Formula	Space group	System	Method	Remark	Energy of formation [eV per atom]
NbV2MoO6	R3, #146	-	DFT (PBEsol)	doubtful	-2.21
CsMgCl3	P63/mmc, #194	-	DFT (PBEsol)	-	-2.03
ordered Cd0.25Hg0.75Te	P-43m, #215	-	MACE-MPA-0 (machine-learned potential)	-	-0.27
ZrGeO4	I41/a	-	DFT (PBE)	-	-2.55
YSc2InGa2N6	Cm	-	r2SCAN meta-GGA	-	-1.01
Sc3AlInN5	Imm2	-	DFT-LDA	-	-1.62
YGaO3	I4/mcm, #140	-	DFT (PBEsol)	-	-2.74
ordered W0.5Mo0.5Te2	Cm, #8	-	PET-MAD-S 1.6 (machine-learned potential)	doubtful: it includes the strain energy of another functional's geometry	-0.19
ZnHgTe2	R3m	-	r²SCAN+rVV10	doubtful: it includes the strain energy of another functional's geometry	-0.31
Al4InGaN6	Cm, #8	-	PET-MAD-S 1.6 (machine-learned potential)	-	-1.22
HfSeTe	P3m1, #156	-	PBE+D3(BJ)	-	-1.07
MoPI	P63mc, #186	nanosheet, 1 ML	DFT-LDA	doubtful: it includes the strain energy of another functional's geometry	-0.03
Nb6InPb	Pm-3, #200	-	PET-MAD-S 1.6 (machine-learned potential)	-	-0.03
CoNi2Cu	P4mm, #99	-	PET-OMat-S (machine-learned potential)	-	0.05
Zn2Cd6S3Se5	Cm	-	r2SCAN meta-GGA	doubtful: it includes the strain energy of another functional's geometry	-0.78
Na2Au	I4/mcm, #140	-	DFT-LDA	doubtful: it includes the strain energy of another functional's geometry	-0.24